crystal	case	method	remark	optical effective mass (undoped host with as many holes in rigid bands) [m_e]	unscreened plasma energy (undoped host with as many holes in rigid bands) [eV]
bulk AlSb (F-43m) in which 3.12% of the antimony sites are occupied by carbon (impurity density 5.4×10²⁰ cm⁻³)	periodically repeated neutral impurity, at the pure host's r2SCAN+rVV10 lattice constants, SOC not included	r²SCAN	the same calculation in HSE06 missed its lab check	0.417	1.33